Within PBEsol, a CoCu2(100) slab (I4/mmm, #139) (film 6.1 angstroms in thickness) is found to have a mean distance to the nearest neighbour of 2.388 Å, a distance between the film's outermost nuclei of 4.842 Å and a shortest distance between two atoms of 2.248 Å.

Within PBEsol, a (001) thin film of ruthenium metal (roughly 9 Å in thickness, outermost Ru sites occupied by Pt) is found to have a density of states within about 0.2 eV of the Fermi level of 1.044 states/eV per atom.

Within MACE-MPA-0 (machine-learned potential), ScInO3 (R-3) is found to have a formation energy of -2.69 eV/atom.

Within MACE-MPA-0 (machine-learned potential), GeSn (Pmma, #51) is found to have a formation energy of 0.07 eV/atom.

Within MS2, Co2Fe4NiPd (Pmma, #51) is found to have a density of states within about 0.4 eV of the Fermi level of 0.760 states/eV per atom, a spin polarisation near the Fermi level of -61.35 % and a largest spin moment on one atom of 2.804 μB.

A neutral vacancy on the H sublattice (VH) in H2MgNi (P4/mmm, #123) (32-atom supercell, +1% in-plane biaxial strain, (001)-oriented in the ordered crystal's frame, pure-element reservoirs) was studied in MACE-MPA-0 (machine-learned potential), where its formation energy equals 0.18 eV.

Within PBEsol, Se3Sr4Te (Pm-3m, #221) is found to have a longitudinal speed of sound in a polycrystal of 4.070 km/s, a transverse speed of sound in a polycrystal of 2.386 km/s and an elastic Debye temperature of 249.2 K.

Within LDA, a Cu2InLaO4(010) slab (C2/m, #12) (film 7.3 angstroms in thickness) is found to have a theoretical smallest direct gap of 1.311 eV.

Within PBEsol, Al2Ga5InP8 (I-4, #82) is found to have a volume of 20.8 Å³/atom.

The (100) surface of orthorhombic NiGe (Pnma) (5.3 Å film) was studied in PBEsol, where its density of states within about 0.2 eV of the Fermi level equals 0.629 states/eV per atom.

Within SevenNet-0 (machine-learned potential), AlAsInP (Pmn21, #31) is found to have a bulk modulus of 63 GPa.

Neutral antisite Mo on the Ti sublattice (MoTi) in MoS4Ti (P-6m2, #187) (simulation box of 24 atoms) was studied in rev-vdW-DF2, where its mean outward shift of the defect site's first shell of neighbours equals -0.011 Å and its largest shift of a host atom equals 0.019 Å.

The (110) surface of zinc-blende InSb (F-43m) (6.9 Å film) was studied in PBE, where its ionization potential equals 4.55 eV. In experiments on it, the ionisation energy is 4.77 eV (single crystal, (110) face, 300 K, p-type, 5e14 cm-3, photoelectric emission).

L12 PtAu3 (Pm-3m) was studied in LDA (remark: doubtful: it includes the strain energy of another functional's geometry), where its energy of mixing from Pt and Au in the Fm-3m structure equals 53.22 meV/atom.

Within r2SCAN, a neutral Al interstitial in ScGaAl2O6 (R3) (40-atom cell) (remark: doubtful) is found to have a net spin moment of the cell of 0.001 μB and a largest spin moment on one atom of 0.001 μB.

Within PBE, a nanosheet of HfPt2Se8Zr is found to have a formation energy of -0.81 eV/atom.

Al3CoCu (P3m1, #156) was studied in EAM (force field), where its lowest optical phonon at the zone centre (negative if imaginary) equals 105.7 cm⁻¹.

Within PBE+D3(BJ), an Al3AsN2(100) slab (Imm2, #44) (film 4.9 angstroms in thickness) is found to have an ionization potential of 5.02 eV.

A Ba substitutional on La (BaLa) in Ge2LaPd2 (I4/mmm, #139) (1 out of 5) was studied in rVV10 (remark: doubtful: it includes the strain energy of another functional's geometry), where its substitution energy equals 0.98 eV.

a cobalt monoboride(001) slab (Pnma, #62) (film 7.8 angstroms in thickness) was studied in PBEsol, where its theoretical band gap equals 0.00 eV. Experimentally, bulk CoB (Pnma) has a band gap of 0 eV (a metal, no gap).

Within PBE, the (101) surface of CoIrSi4 (P4/mmm) (12.8 Å film) is found to have a density of states within about 0.2 eV of the Fermi level of 0.348 states/eV per atom.

Hf3O8Zr (P-42m, #111) was studied in SevenNet-l3i5 (machine-learned potential), where its volume equals 11.4 Å³/atom.

bismuth sodium titanate (R3, #146) was studied in PW91, where its theoretical widest gap near the Fermi level equals 2.688 eV and its theoretical gap between filled and empty levels equals 2.688 eV. Experimentally, Na0.5Bi0.5TiO3 (alloy, R3c) has an optical gap of 3.03 eV (ceramic, direct-gap Tauc extrapolation, UV-visible Tauc plot).

AlGaIn2O6 (Cm, #8) was studied in PBEsol, where its formation energy equals -2.08 eV/atom.